Simulation summary

* slab model of the monoclinic Hf₀.₅Zr₀.₅O₂ (-111) surface (P21/c, free-standing, 6 cation layers), Hf/Zr alternating plane by plane, clean surfaces, 2 substitutional Sc at Hf sites with 1 O vacancy in a 44 Å² lateral cell, dopants in the second cation layer from the surface: one-shot HSE06 on r2SCAN+rVV10 orbitals and geometries (remark: not checked against measurements; includes a move of the O vacancy to the surface) Sc incorporation energy from bixbyite Sc₂O₃ with monoclinic HfO₂ formed 0.426 eV per Sc